Computed values

crystal, case, theory, remark, result
a-In-Zn-O (cation ratio In:Zn = 1:1), "O atom (bonded to 2 In and 2 Zn; 3.18 Å from the defect) at interstitial H (charge +1; as a hydroxyl; nearest metals Zn at 2.3 Å, Zn at 2.5 Å, In at 2.6 Å, Zn at 2.9 Å and In at 2.9 Å)", LAK on r2SCAN geometries, such values missed their lab check; a learned potential made the glass, ¹⁷O NMR quadrupolar coupling parameter C_Q -1.97 MHz
amorphous In-Ga-Zn oxide (In:Ga:Zn = 1:2:1), "O atom (bonded to 2 In and 1 Ga at 1.83 to 2.14 Å), defect-free, quenched sample 4", r2SCAN with semicore states, such values missed their lab check; a learned potential made the glass, ¹⁷O NMR quadrupolar coupling parameter C_Q 6.13 MHz
non-crystalline In–Ga–Zn oxide with [In]:[Ga]:[Zn] = 2:2:1, "O atom (of a hydroxyl; neighbours Ga at 1.90 Å (which has 4 O), In at 2.26 Å (5 O); H at 0.975 Å; 0.97 Å from the defect) at interstitial H (charge -1; as a hydroxyl; nearest metals Ga at 2.3 Å, Ga at 2.8 Å, In at 2.9 Å, Zn at 2.9 Å and In at 3.3 Å)", DFT-r2SCAN, "such values missed their lab check; a learned potential made the glass; metals trap two of the electrons, and in HSE06 such forms are almost never as stable as charge +1; includes a lasting rearrangement of the glass", ¹⁷O NMR quadrupolar coupling parameter C_Q 7.10 MHz; EFG tensor asymmetry 0.71
non-crystalline In–Ga–Zn oxide with [In]:[Ga]:[Zn] = 2:1:1, "O atom (bonded to 1 In, 2 Ga and 1 Zn; 2.65 Å from the defect) at interstitial H (charge -1; as H on metal; nearest metals Zn at 1.6 Å, In at 2.1 Å, Ga at 2.7 Å, Zn at 2.8 Å and In at 3.2 Å)", DFT-r2SCAN, "such values missed their lab check; a learned potential made the glass; usually not the lowest form at this charge; the sign means little, as η is near 1", ¹⁷O NMR quadrupolar coupling parameter C_Q -3.29 MHz; EFG tensor asymmetry 0.96
a-In-Zn-O (cation ratio In:Zn = 1:5), "O atom (bonded to 2 In and 2 Zn; 3.49 Å from the defect) at an O vacancy (charge +2; the missing O was bonded to 4 Zn; nearest metals Zn at 1.7 Å, Zn at 2.1 Å, Zn at 2.9 Å, Zn at 2.9 Å and Zn at 3.0 Å)", DFT-r2SCAN, such values missed their lab check; a learned potential made the glass, ¹⁷O NMR quadrupolar coupling parameter C_Q 1.97 MHz; EFG tensor asymmetry 0.62
amorphous InGaZnO4 of low density (5.53 g/cm³), "O atom (bonded to 1 Ga and 3 Zn at 1.90 to 2.08 Å), defect-free, quenched sample 3", r2SCAN with semicore states, such values missed their lab check; a learned potential made the glass, ¹⁷O NMR quadrupolar coupling parameter C_Q 1.68 MHz
non-crystalline In–Ga–Zn oxide with [In]:[Ga]:[Zn] = 2:3:1, "O atom (bonded to 2 In and 1 Ga; 3.97 Å from the defect) at interstitial H (charge -1; as a hydroxyl; nearest metals Zn at 2.5 Å, Ga at 2.6 Å, In at 2.8 Å, In at 2.9 Å and In at 3.0 Å)", LAK on r2SCAN geometries, "such values missed their lab check; a learned potential made the glass; metals trap two of the electrons, and in HSE06 such forms are almost never as stable as charge +1; includes a lasting rearrangement of the glass; the sign means little, as η is near 1", ¹⁷O NMR quadrupolar coupling parameter C_Q -3.54 MHz
amorphous In-Ga-Zn oxide (In:Ga:Zn = 10:1:1), "O atom (bonded to 4 In at 2.16 to 2.29 Å), defect-free, quenched sample 1", r2SCAN with semicore states, such values missed their lab check; a learned potential made the glass, ¹⁷O NMR quadrupolar coupling parameter C_Q -1.70 MHz
Ga₂O₃ in the amorphous state, "O atom (bonded to 3 Ga; 3.83 Å from the defect) at an O vacancy holding one H (charge +1; as H on metal; the missing O was bonded to 3 Ga; nearest metals Ga at 1.7 Å, Ga at 2.0 Å, Ga at 2.0 Å, Ga at 2.9 Å and Ga at 3.1 Å)", HSE06 on r2SCAN geometries, such values missed their lab check; a learned potential made the glass, ¹⁷O NMR quadrupolar coupling parameter C_Q 4.85 MHz
a-In-Zn-O (cation ratio In:Zn = 1:3), "O atom (bonded to 1 In and 3 Zn; 3.83 Å from the defect) at interstitial H (charge +1; as a hydroxyl; nearest metals Zn at 2.5 Å, Zn at 2.5 Å, Zn at 2.6 Å, Zn at 2.6 Å and Zn at 2.6 Å)", LAK on r2SCAN geometries, such values missed their lab check; a learned potential made the glass; includes a lasting rearrangement of the glass, ¹⁷O NMR quadrupolar coupling parameter C_Q -2.04 MHz
non-crystalline In–Ga–Zn oxide with [In]:[Ga]:[Zn] = 1:1:2, "O atom (bonded to 2 In and 2 Zn at 2.00 to 2.40 Å), defect-free, quenched sample 2", HSE06 on r2SCAN geometries, such values missed their lab check; a learned potential made the glass, ¹⁷O NMR quadrupolar coupling parameter C_Q -2.43 MHz
non-crystalline In–Ga–Zn oxide with [In]:[Ga]:[Zn] = 1:3:2, "O atom (neighbours Ga at 1.84 Å (which has 3 O), Ga at 1.89 Å (4 O), Zn at 2.01 Å (4 O); 1.87 Å from the defect) at an O vacancy holding one H (charge -1; as H on metal; the missing O was bonded to 3 Ga; nearest metals Ga at 1.4 Å, In at 2.1 Å, Zn at 2.4 Å, Ga at 3.3 Å and Ga at 3.4 Å)", LAK on r2SCAN geometries, "such values missed their lab check; a learned potential made the glass; metals trap two of the electrons, and in HSE06 such forms are almost never as stable as charge +1; the sign means little, as η is near 1", ¹⁷O NMR quadrupolar coupling parameter C_Q 3.95 MHz; EFG tensor asymmetry 0.95
non-crystalline In–Ga–Zn oxide with [In]:[Ga]:[Zn] = 1:3:6, "O atom (of a hydroxyl; neighbours Zn at 1.92 Å (which has 4 O), Zn at 2.05 Å (3 O); H at 0.982 Å; 0.98 Å from the defect) at interstitial H (charge -1; as a hydroxyl; nearest metals Zn at 2.5 Å, Zn at 2.5 Å, Zn at 2.6 Å, Zn at 2.8 Å and Zn at 3.0 Å)", HSE06 on r2SCAN geometries, "such values missed their lab check; a learned potential made the glass; it may ionize in a larger cell; metals trap two of the electrons, and in HSE06 such forms are almost never as stable as charge +1", ¹⁷O NMR quadrupolar coupling parameter C_Q -5.35 MHz; EFG tensor asymmetry 0.74
non-crystalline In–Ga–Zn oxide with [In]:[Ga]:[Zn] = 3:1:1, "O atom (bonded to 2 In and 2 Ga; 2.35 Å from the defect) at interstitial H (charge -1; as H on metal; nearest metals Ga at 1.7 Å, In at 1.8 Å, Zn at 2.7 Å, In at 3.2 Å and In at 3.3 Å)", LAK on r2SCAN geometries, such values missed their lab check; a learned potential made the glass; usually not the lowest form at this charge, ¹⁷O NMR quadrupolar coupling parameter C_Q 2.05 MHz
amorphous In-Ga oxide (In:Ga = 3:1), "O atom (bonded to 4 In; 2.55 Å from the defect) at an O vacancy holding one H (charge +1; as H on metal; the missing O was bonded to 4 In; nearest metals In at 2.0 Å, In at 2.4 Å, In at 2.5 Å, In at 2.6 Å and In at 3.2 Å)", HSE06 on r2SCAN geometries, such values missed their lab check; a learned potential made the glass, ¹⁷O NMR quadrupolar coupling parameter C_Q 3.77 MHz
amorphous In-Ga oxide (In:Ga = 2:1), "O atom (bonded to 3 In; 2.61 Å from the defect) at an O vacancy holding two H (charge 0; as two H on metals; the missing O was bonded to 3 In and 1 Ga; nearest metals Ga at 1.9 Å, In at 2.2 Å, In at 2.3 Å, In at 2.5 Å and In at 3.4 Å)", DFT-r2SCAN, such values missed their lab check; a learned potential made the glass, ¹⁷O NMR quadrupolar coupling parameter C_Q 4.80 MHz; EFG tensor asymmetry 0.32